Computed values

tetragonal Ir3Pt (P4/mmm, tetragonal), neutral missing Pt atom, 48-atom cell | r2SCAN meta-GGA | density of states within about 0.4 eV of the Fermi level 1.013 states/eV per atom
monoclinic aluminum orthoniobate (P2/c, monoclinic), (001) slab, 12.2 Å film | r2SCAN meta-GGA | electron affinity 3.81 eV
orthorhombic Hf5Ru6Sn (Immm, orthorhombic), (001) slab, 13.6 Å film | HSE06 hybrid DFT (remark: doubtful: it includes the strain energy of another functional's geometry) | surface energy 2.94 J/m2
tetragonal Fe2CuAl3 (P4/mmm, tetragonal) | r2SCAN meta-GGA | density of states within about 0.2 eV of the Fermi level 0.483 states/eV per atom | spin polarisation near the Fermi level -43.24 % | largest spin moment on one atom 2.050 μB
monoclinic InGa5Se2S4 (Cm, monoclinic) | HSE12 | calculated smallest direct gap 2.430 eV | hole mass (harmonic mean over directions) 0.462 m_e
In3Al2Sb5 (R3m), (11-20) surface, 9.0 Å film | DFT (PBEsol) | electron affinity 4.00 eV
rhombohedral Mg2Zn5S7 (R3m, rhombohedral), Cd incorporated on the Zn sublattice (site 5 of 5), 1 in 15 | PBEsol+D3(BJ) (remark: doubtful: it includes the strain energy of another functional's geometry) | substitution energy 0.27 eV
monoclinic PbP2O6 (P2_1/c, monoclinic), neutral interstitial H, 72-atom cell | DFT (PBEsol) | net spin moment of the cell 1 μB | largest spin moment on one atom 0.185 μB
tetragonal Ga2Se2Te (I4_1md, tetragonal), As incorporated on the Se sublattice, 1 in 12 | r2SCAN+D4 (remark: doubtful: it includes the strain energy of another functional's geometry) | substitution energy 1.73 eV
orthorhombic YWC2 (Pnma, orthorhombic) | HSE06 hybrid DFT | density of states within about 0.4 eV of the Fermi level 0.252 states/eV per atom
tetragonal KHI2 (I4/mcm, tetragonal) | LAK | electron effective mass 0.72 m_e
hexagonal CrCoGe (P6_3/mmc, hexagonal) | PBEsol+DMFT | largest lasting moment of a d shell in the paramagnet 2.208 μB | largest instantaneous moment of a d shell 2.817 μB